Simulation summary

| formula | symmetry | system | theory | lowest zone-center optical phonon frequency (negative if imaginary) [1/cm] |
|---|---|---|---|---|
| trigonal copper aluminium diselenide | P3m1, #156 | - | PET-MAD-S 1.6 (machine-learned potential) | 56.83 |
| tetragonal HfZrTa2Si2 | I4mm, #107 | - | PET-OMAD-S (machine-learned potential) | 107.5 |
| rhombohedral GaB3N3As | R3m, #160 | in the AlB3N3As lattice | r²SCAN | 96.94 |
| gray antimony (Sb) | - | - | HSE06 | 129.1 |